DFT-HSE06 run on HfSn2S4Se2, neutral vacancy on the tin sublattice (VSn) (next to 3 S and 3 Se) in a sheet, 27-atom supercell (remark: doubtful) finished: electron affinity = 5.28 eV
PBE+D3 run on CdHgSSe(11-20) surface (space group R3m), film thickness 6.3 Å (remark: doubtful: it includes the strain energy of another functional's geometry) finished: surface formation energy = 0.45 J/m^2
HSE06@PBE run on BiTeI (space group P3m1) finished: computed direct band gap = 1.700 eV; vs measured: BiTeI (P-3m1): band gap = 0.38 eV
DFT-PBE run on MgAl2 (space group P-3m1), neutral vacancy on the aluminum sublattice (VAl), Al-rich environment, 27 atoms per supercell (remark: doubtful: it includes the strain energy of another functional's geometry) finished: formation enthalpy = 0.76 eV
revPBE run on Au(111) surface, film thickness 9.4 Å finished: surface formation energy = 0.85 J/m^2; vs measured: Au (fcc, Fm-3m): mean surface energy = 1.4 J/m²
HSE06@PBE run on Cs2SeBr6(111) surface (space group Fm-3m), film thickness 12.3 Å finished: computed direct band gap = 2.924 eV
DFT-PBEsol run on FeB-type TiSi (space group Pnma) (remark: doubtful: it includes the strain energy of another functional's geometry) finished: formation enthalpy = -0.85 eV atom⁻¹; vs measured: formation enthalpy = -164.6 kJ/mol (298 K)
DFT-PBE run on lonsdaleite Ge(0001) surface, slab thickness 10.1 Å, H-passivated finished: E_vac − E_VBM = 4.39 eV